Calculated properties

1. F-modified Si(100) (13.5 F nm⁻² added to the bare p(2×2) buckled-dimer reconstruction), one impact of a neutral 15 eV Ar atom, incident along the normal, aimed at a point 0.1 Å from the highest atom, which is F, on a line that passes 0.10 Å from F 1.0 Å above the top and 1.01 Å from Si 0.2 Å below the top, slab at 0 K, depths below the host's highest atom, negative above it: r2SCAN molecular dynamics (remark: one trajectory, not a mean) projectile depth in the 1.3 fs snapshot -4.21 Å, projectile depth in the 8.9 fs snapshot -3.56 Å, projectile depth in the 16.7 fs snapshot -2.92 Å, projectile depth in the 23.9 fs snapshot -2.42 Å, projectile depth in the 27.8 fs snapshot -2.24 Å, projectile depth in the 55.4 fs snapshot -1.64 Å
2. molybdenum (110) with 0.5 monolayer of adsorbed oxygen in threefold hollow sites, forming a (2×1) superstructure, one impact of a neutral 50 eV Ar atom, incident along the normal, on a line that passes 0.97 Å from Mo 0.1 Å below the top and 1.70 Å from Mo at the top, slab at 0 K, depths below the host's highest atom, negative above it: r2SCAN molecular dynamics (remark: one trajectory, not a mean) projectile depth in the 0.8 fs snapshot -3.99 Å, projectile depth in the 5 fs snapshot -3.34 Å, projectile depth in the 9.2 fs snapshot -2.69 Å, projectile depth in the 13.4 fs snapshot -2.04 Å, projectile depth in the 17.8 fs snapshot -1.39 Å, projectile depth in the 21.8 fs snapshot -0.89 Å
3. bare Si0.5Ge0.5(100), with buckled dimers (p(2×2)), one impact of a neutral 5 eV H atom, incident along the normal, on a line that passes 0.80 Å from Ge at the top and 1.81 Å from Ge 1.5 Å below the top, slab at 0 K, depths below the host's highest atom, negative above it: r2SCAN molecular dynamics (remark: one trajectory, not a mean) projectile depth in the 0.3 fs snapshot -3.06 Å, projectile depth in the 2.3 fs snapshot -2.43 Å, projectile depth in the 4.2 fs snapshot -1.80 Å, projectile depth in the 6 fs snapshot -1.16 Å, projectile depth in the 7.7 fs snapshot -0.66 Å, projectile depth in the 8.4 fs snapshot -0.59 Å
4. WS2 in the monolayer limit, one impact of a neutral 5 eV Cl atom, perpendicular impact aimed 0.49 Å off the topmost S and 1.42 Å off W 1.6 Å under the top, slab held at 0 K, depths counted downward from the highest host atom, negative above it: r2SCAN molecular dynamics (remark: one trajectory, not a mean) projectile depth in the 1.3 fs snapshot -3.68 Å, projectile depth in the 13 fs snapshot -3.05 Å, projectile depth in the 24.4 fs snapshot -2.42 Å, projectile depth in the 36.1 fs snapshot -1.79 Å, projectile depth in the 44.6 fs snapshot -1.46 Å, projectile depth in the 70.2 fs snapshot -1.41 Å